Mo2Pd3, (001) film, about 10 Å thick ({100} on the underlying cubic axes), with Ni for the outermost Pd by DFT (LDA) → work function 4.63 eV
Sc3Ir2In3 (P-62m), (10-10) facet, film 19.2 angstroms in thickness by HISS → work function 3.57 eV
RhCo (P-3m1), (10-10) facet, film 9.0 angstroms in thickness by SOGGA → work function 4.72 eV
Y2PdGe (P21/m), (0 0 1) facet, film 14.5 angstroms in thickness by r²SCAN+SOC → work function 2.44 eV
Ti2Ru4PtAl3 (R3m), (11-20) facet, film 6.4 angstroms in thickness by HSE12 → work function 4.56 eV
ZrNbMn2 (P4/mmm), (1 1 0) facet, film 4.3 angstroms in thickness by DFT-r2SCAN (remark: doubtful) → work function 4.08 eV
TiBi4 (C2/c), (0 0 1) facet, film 6.8 angstroms in thickness by r²SCAN+SOC (remark: doubtful: the cells may differ in a second way, such as a distortion that only some of them made, so their differences needn't come from the stated change) → work function 4.17 eV
Ta2RuFe3 (P63/mmc), (10-10) facet, film 8.2 angstroms in thickness by HSE12 → work function 4.32 eV
MgLa2P2 (P4/mbm), (1 0 0) facet, film 11.5 angstroms in thickness by DFT-r2SCAN → work function 3.08 eV
Ni3InAl2 (P4/mmm), (1 1 0) facet, film 4.1 angstroms in thickness by DFT (LDA) → work function 4.78 eV
BaSr2Ag6 (P6/mmm), (10-10) facet, film 7.1 angstroms in thickness by DFT-r2SCAN → work function 3.28 eV
Yb2Si2O7, slab cut parallel to the (110) plane, approx. thickness 11 Å, S instead of the outermost O by DFT-PBEsol → work function 6.44 eV